First-principles data

- BaI2O6 (space group No. 15): vdW-DF-cx (remark: doubtful: it includes the strain energy of another functional's geometry) formation energy -1.01 eV/atom; vs lab value: formation enthalpy = -1027 kJ/mol, or -1.183 eV/atom (298 K)
- Ta2WMoP4 (space group No. 187): hybrid DFT (HSE06) density of states within about 0.2 eV of the Fermi level 0.381 states/eV per atom
- ScIn3S6 (space group No. 11): DFT (PBEsol) bulk modulus 72 GPa
- Rb2TeCl4I2 (space group I4/m): DFT (PBEsol) hole mass (harmonic mean over directions) 1.284 m_e, shear modulus (Hill average) 4.56 GPa, Young's modulus (Hill average) 11.84 GPa, elastic constant C11 16.12 GPa, elastic constant C12 4.19 GPa, elastic constant C13 7.84 GPa
- MgSc6In (space group No. 123), Cd-for-Sc substitution (next to 2 In, 2 Mg and 8 Sc), site fraction 1/24: PET-MAD-S 1.6 (machine-learned potential) substitution energy -0.39 eV
- LaAgOSe (space group No. 129), neutral La interstitial, 32 atoms per supercell, pure elements as reference: r2SCAN+D3(BJ) formation energy 3.46 eV
- chalcopyrite ZnGeAs2: hybrid DFT (HSE06) formation energy -0.25 eV/atom; vs lab value: formation enthalpy = -73.2 kJ/mol
- Sc3SiC (space group No. 221), Pb-for-Si substitution, site fraction 1/8: DFT (r2SCAN) lattice constant a 4.434 Å, mean distance from the doped site to its 12 nearest neighbours 3.207 Å, change in volume per atom 1.025 %
- rocksalt CaO (space group No. 225), Au-for-Ca substitution, site fraction 1/16: TM substitution energy 6.98 eV
- SrYAgSSe2(110) surface (space group No. 63), 7.8 Å thick film: DFT (PBEsol) ionization energy 5.06 eV
- Ti5Sn3 (space group P63/mcm), Mn substituting for Sn, 1 in 12: MACE-MPA-0 (machine-learned potential) substitution energy 0.96 eV
- BaIn2Te4 (space group Cccm), Sb substituting for Te (site 1 of 2), 1 in 16: hybrid DFT (HSE06) computed widest gap near the Fermi level 0.877 eV, computed gap between filled and empty levels 0.877 eV, net spin moment of the cell 1 μB, largest spin moment on one atom 0.422 μB
- AlIn5Sb6 (space group P31m): DFT (r2SCAN) density 5.393 g/cm³, mean distance to the nearest neighbour 2.769 Å, lattice constant a 7.924 Å, lattice constant c 7.540 Å, mean distance from In to its 4 nearest neighbours 2.836 Å, mean distance from Al to its 4 nearest neighbours 2.688 Å
- ThPbI6 (space group P-31c), Cl substituting for I, 1 in 24: vdW-DF2 computed widest gap near the Fermi level 2.436 eV, computed gap between filled and empty levels 2.436 eV
- Hf2In4Ga (space group No. 127): DFT (r2SCAN) computed band gap 0.00 eV
- ScTi3 (space group No. 194), neutral Ti interstitial, 24-atom supercell: DFT (r2SCAN) largest shift of a host atom 0.478 Å